First-principles data

Within HSE06, Ba₃In₂As₃P [C2, No. 5] (at 2 GPa) is found to have a distance from indium to the furthest atom in its first coordination sphere of 2.710 Å and a volume strain εV of -4.461 %.
indium tantalate [Cmmm, No. 65] was studied in r2SCAN, where its distance from indium to the furthest atom in its first coordination sphere equals 2.224 Å.
Within r2SCAN, InAl₃P₂SbAs [Amm2, No. 38] (at 3 GPa) is found to have a distance from indium to the furthest atom in its first coordination sphere of 2.667 Å and a volume strain εV of -3.872 %.
Within PBEsol, InAl₂PAs₂ [Imm2, No. 44] (at 4 GPa) is found to have a distance from indium to the furthest atom in its first coordination sphere of 2.587 Å and a volume strain εV of -4.952 %.
In2Ga2S5Se [C2] (-1.5% uniaxial strain along [100]) was studied in HSE06, where its distance from indium to the furthest atom in its first coordination sphere equals 2.795 Å and its avg. transverse strain εT equals 0.547 %.
AuInTe2 [P1] (-0.8% biaxial strain in the (001) plane) was studied in r2SCAN, where its distance from indium to the furthest atom in its first coordination sphere equals 2.916 Å and its lattice strain perpendicular to the (001) planes equals 0.617 %.
Within HSE06+D3, ordered InTe₀.₅Se₀.₅ [Cm, No. 8] (+3% uniaxial strain along [010]) is found to have a distance from indium to the furthest atom in its first coordination sphere of 2.859 Å and an avg. transverse strain εT of -1.720 %.
Within r2SCAN, In₂Ga₂AsP₂Sb [P2, No. 3] (-2% biaxial strain in the (100) plane) is found to have a distance from indium to the furthest atom in its first coordination sphere of 2.713 Å and a lattice strain perpendicular to the (100) planes of 1.928 %.
Within r2SCAN, InGaAl2P4 [Cm] (-1.5% biaxial strain in the (001) plane) is found to have a distance from indium to the furthest atom in its first coordination sphere of 2.525 Å and a lattice strain perpendicular to the (001) planes of 1.214 %.
ordered In₀.₅Al₀.₅N [Pmc2₁, No. 26] was studied in r2SCAN, where its distance from indium to the furthest atom in its first coordination sphere equals 2.187 Å.
InAl3N3As [Pm] (at 16 GPa) was studied in r2SCAN, where its distance from indium to the furthest atom in its first coordination sphere equals 2.448 Å and its volume strain εV equals -9.057 %.
Within r2SCAN, Cs₂NaInI₄ [P2/m, No. 10] (+1% biaxial strain in the (001) plane) is found to have a distance from indium to the furthest atom in its first coordination sphere of 3.529 Å and a lattice strain perpendicular to the (001) planes of -1.181 %.
Within r2SCAN, brownmillerite Sr₂In₂O₅ [Ima2, No. 46] (+2% uniaxial strain along [001]) is found to have a distance from indium to the furthest atom in its first coordination sphere of 2.252 Å and an avg. transverse strain εT of -0.544 %.
InGa₂BSb₄ [Pm, No. 6] (+2% biaxial strain in the (001) plane) was studied in r2SCAN, where its distance from indium to the furthest atom in its first coordination sphere equals 2.806 Å and its lattice strain perpendicular to the (001) planes equals -0.972 %.
InSbS3 [C2/m] (-1% biaxial strain in the (100) plane) was studied in r2SCAN+D3(BJ), where its distance from indium to the furthest atom in its first coordination sphere equals 2.646 Å and its lattice strain perpendicular to the (100) planes equals 0.784 %.
Ga₂InAsSb₂ [Imm2, No. 44] (+1.5% uniaxial strain along [001]) was studied in r2SCAN, where its distance from indium to the furthest atom in its first coordination sphere equals 2.798 Å and its avg. transverse strain εT equals -0.463 %.
In₄BAs₂PSb₂ [Cm, No. 8] (-2.4% biaxial strain in the (001) plane) was studied in r2SCAN, where its distance from indium to the furthest atom in its first coordination sphere equals 2.833 Å and its lattice strain perpendicular to the (001) planes equals 1.873 %.
In₂GaAlAs₃P [Cm, No. 8] (-2% biaxial strain in the (001) plane) was studied in HSE06, where its distance from indium to the furthest atom in its first coordination sphere equals 2.648 Å and its lattice strain perpendicular to the (001) planes equals 1.623 %.
In₃GaSbAs₃ [Amm2, No. 38] was studied in r2SCAN, where its distance from indium to the furthest atom in its first coordination sphere equals 2.802 Å.
strontium indate [Pnma, No. 62] (+2.4% uniaxial strain along [001]) was studied in r2SCAN, where its distance from indium to the furthest atom in its first coordination sphere equals 2.239 Å.
ε-Au₃In (-1.5% biaxial strain in the (001) plane) was studied in r2SCAN, where its distance from indium to the furthest atom in its first coordination sphere equals 3.057 Å and its lattice strain perpendicular to the (001) planes equals 2.125 %.
Within r2SCAN, Rb₂TlInO₄ [P2/m, No. 10] (-1% biaxial strain in the (010) plane) is found to have a distance from indium to the furthest atom in its first coordination sphere of 2.257 Å and a lattice strain perpendicular to the (010) planes of 0.832 %.
Within HSE06, Al₂InGa₂As₅ [Cm, No. 8] (+1.2% biaxial strain in the (010) plane) is found to have a distance from indium to the furthest atom in its first coordination sphere of 2.651 Å and a lattice strain perpendicular to the (010) planes of -0.650 %.
Within HSE06, InGa3P4 [Pm] (at 3 GPa) is found to have a distance from indium to the furthest atom in its first coordination sphere of 2.507 Å and a volume strain εV of -3.365 %.
Within r2SCAN, orthorhombic perovskite yttrium indium oxide (+1.6% biaxial strain in the (010) plane) is found to have a distance from indium to the furthest atom in its first coordination sphere of 2.186 Å and a lattice strain perpendicular to the (010) planes of -2.127 %.
Within HSE06, InGa₃AlAs₂Sb₃ [Cm, No. 8] (at 1.5 GPa) is found to have a distance from indium to the furthest atom in its first coordination sphere of 2.772 Å and a volume strain εV of -2.444 %.
YScIn2N4 [C2/m] (+1.2% biaxial strain in the (001) plane) was studied in r2SCAN, where its distance from indium to the furthest atom in its first coordination sphere equals 2.424 Å and its lattice strain perpendicular to the (001) planes equals -0.975 %.
RbK₂InCl₄ [P2/m, No. 10] (-0.75% biaxial strain in the (001) plane) was studied in r2SCAN, where its distance from indium to the furthest atom in its first coordination sphere equals 3.231 Å and its lattice strain perpendicular to the (001) planes equals 0.872 %.
Within r2SCAN, AgIn₂NiBiSb [C2, No. 5] (at 8 GPa) is found to have a distance from indium to the furthest atom in its first coordination sphere of 3.670 Å and a volume strain εV of -8.584 %.
In₂AlP₂As [Cm, No. 8] (at 0.5 GPa) was studied in HSE06, where its distance from indium to the furthest atom in its first coordination sphere equals 2.658 Å and its volume strain εV equals -0.690 %.
Within r2SCAN, orthorhombic barium indate (+1.2% uniaxial strain along [100]) is found to have a distance from indium to the furthest atom in its first coordination sphere of 2.346 Å and an avg. transverse strain εT of -0.470 %.
Within r2SCAN, Sr₂Cd₄AlInSi₂ [C2, No. 5] (at 0.5 GPa) is found to have a distance from indium to the furthest atom in its first coordination sphere of 3.169 Å and a volume strain εV of -0.931 %.